- InGaZnO$_{4}$ with an amorphous structure, In atom (bonded to 5 O at 2.05 to 2.20 Å), defect-free, melt-quenched sample 5: r2SCAN meta-GGA (remark: such values missed their lab check, which had only other elements; a learned potential made the glass) quadrupole coupling C_Q of ¹¹⁵In -102 MHz, field-gradient asymmetry η 0.70